DFT results

Compound	Symmetry	Functional	r2SCAN high-frequency relative permittivity
MgGa2Te4	I-4, #82	DFT (r2SCAN)	7.74
Na2PtS2	C2/m, #12	DFT (r2SCAN)	5.52
KAuTe	Pmma, #51	DFT (r2SCAN)	5.17
KLiTe	P4/nmm	DFT (r2SCAN)	4.12
cobalt phosphosulfide (CoPS)	Pmn2_1, #31	DFT (r2SCAN)	17.02
K2Ge3O7	C2/c, #15	DFT (r2SCAN)	2.69
Pb2HgO2I2	C2/m, #12	DFT (r2SCAN)	6.39
TlLaS2	R-3m, #166	DFT (r2SCAN)	6.37
NbI2Cl3	Pmn21	DFT (r2SCAN)	4.13
K4GeSi2Te6	C2	DFT (r2SCAN)	6.46
CsNb2O5F	Cc	DFT (r2SCAN)	4.17
Hg3As4O12	P-31m	DFT (r2SCAN)	4.25
NaAcPo2	R-3m, #166	DFT (r2SCAN)	6.77
NaIrS2	Fd-3m, #227	DFT (r2SCAN)	8.83
Cs2AgGeCl5	Cm, #8	DFT (r2SCAN)	3.49
RbAuF6	R-3, #148	DFT (r2SCAN)	2.48